Calculated properties

fct CoPt by HSE12s => theoretical VBM–CBM gap 0.00 eV [observed: CoPt (phase not stated): band gap 0 eV (metallic, no gap)]
TlAlCl$_{2}$F$_{4}$ (space group C2/m), using the TlGaCl$_{2}$F$_{4}$ cell parameters by HSE06 => theoretical VBM–CBM gap 3.01 eV
PtPbS$_{2}$Se (space group C2/m) by AM05 => theoretical VBM–CBM gap 0.00 eV
CaPdO$_{3}$ (space group P6$_{3}$22) by B3PW91 => theoretical VBM–CBM gap 3.76 eV
Ag$_{2}$NaInI$_{4}$ (space group P2/m) by r2SCAN => theoretical VBM–CBM gap 1.62 eV
SiF$_{4}$ (space group I$\bar{4}$3m), at a pressure of 4 GPa by DD-r2SCANH => theoretical VBM–CBM gap 15.11 eV
B19 TiAu, (100) biaxial strain, ε = -2% by AM05+SOC => theoretical VBM–CBM gap 0.00 eV
NS$_{2}$O (space group P$\bar{1}$), at a pressure of 4 GPa by rVV10 => theoretical VBM–CBM gap 1.40 eV
MgSnTe$_{2}$ (space group R$\bar{3}$m), at a pressure of 2 GPa by LDA => theoretical VBM–CBM gap 0.00 eV
BaRu2Sn (space group R-3m) by HSE06 => theoretical VBM–CBM gap 0.00 eV
CdCuGe$_{2}$P$_{4}$ (space group I$\bar{4}$) by HSE06 => theoretical VBM–CBM gap 0.00 eV
CaTiN$_{2}$ (space group I$\bar{4}$2d) by PBEsol+DMFT => theoretical VBM–CBM gap 3.49 eV